* Fe-Co-Ni compound Fe6CoNi in P4/mmm, #123: MACE-MPA-0 (machine-learned potential) lowest ω_opt(Γ) (< 0 if imaginary) 144.4 1/cm
* Hf2TiNb3N6 in P3m1: PET-OMAD-S (machine-learned potential) lowest ω_opt(Γ) (< 0 if imaginary) 75.57 1/cm
* ZrTiN2 (zirconium titanium nitride) in P-6m2, #187, +0.75% biaxial strain in the (0001) plane: PBEsol lowest ω_opt(Γ) (< 0 if imaginary) 207.3 1/cm
* CaPbTi2O6 (calcium lead titanium oxide) in P4mm, #99: PBEsol lowest ω_opt(Γ) (< 0 if imaginary) 72.36 1/cm, ε∞ (isotropic average) 6.419, polarization-averaged long-wavelength refractive index 2.534, ne − no -0.137